{"formula": "rhombohedral Au3AgSn3", "sg": "#148", "xc": "PET-MAD-S 1.6 (machine-learned potential)", "E_form [eV per atom]": -0.04}
{"formula": "trigonal Ti3Pt2NiSi3", "sg": "#156", "xc": "r2SCAN+rVV10", "E_form [eV per atom]": -0.95}
{"formula": "hexagonal TiNiGe", "sg": "#189", "xc": "GGA-PBEsol", "E_form [eV per atom]": -0.72}
{"formula": "MgZn3Se2Te2", "sg": "Cmm2", "xc": "GGA-PBEsol", "E_form [eV per atom]": -0.62}
{"formula": "InGa3N4", "sg": "I-42m", "xc": "GGA-PBEsol", "E_form [eV per atom]": -0.41}
{"formula": "orthorhombic HfZr3Ti4Al6", "sg": "#44", "xc": "GGA-PBEsol", "E_form [eV per atom]": -0.43}
{"formula": "tetragonal V5MoMn4", "sg": "#123", "xc": "r²SCAN", "E_form [eV per atom]": -0.11}
{"formula": "rhombohedral ScNi3PtAu", "sg": "#160", "xc": "MACE-MPA-0 (machine-learned potential)", "E_form [eV per atom]": -0.48}
{"formula": "orthorhombic HfTi4W", "sg": "#65", "xc": "r2SCAN-L", "E_form [eV per atom]": 0.05}
{"formula": "Zn5HgTe6", "sg": "P31m", "xc": "HSE06", "remark": "doubtful: it includes the strain energy of another functional's geometry", "E_form [eV per atom]": -0.55}
{"formula": "monoclinic SnGe5", "sg": "#11", "xc": "vdW-DF-cx", "remark": "doubtful: it includes the strain energy of another functional's geometry", "E_form [eV per atom]": 0.03}
{"formula": "GdBiO3", "sg": "Cm", "xc": "GGA-PBEsol", "E_form [eV per atom]": -2.38}
{"formula": "rhombohedral Ba2PtCu", "sg": "#160", "xc": "HSE06", "remark": "doubtful: it includes the strain energy of another functional's geometry", "E_form [eV per atom]": -0.51}
{"formula": "rhombohedral PdPt2Sb2", "sg": "#166", "xc": "r2SCAN+SOC", "remark": "doubtful: it includes the strain energy of another functional's geometry", "E_form [eV per atom]": -0.39}
{"formula": "rhombohedral LiLa2TaO6", "sg": "#148", "xc": "mBEEF", "remark": "doubtful: it includes the strain energy of another functional's geometry", "E_form [eV per atom]": -3.38}
{"formula": "orthorhombic La2Rh5B4", "sg": "#69", "xc": "r²SCAN", "E_form [eV per atom]": -0.77}